orthorhombic Co1 Mn1 Ni1 Pt1 (space group #47) by DFT-PBE → Fermi velocity averaged over the Fermi surface 2.468 10⁵ m/s, largest local magnetic moment (spin contribution) 3.217 Bohr magnetons, ħω_p (directional average) 5.342 eV, directionally averaged resistivity–mean free path product 6.941 10⁻¹⁶ Ω m²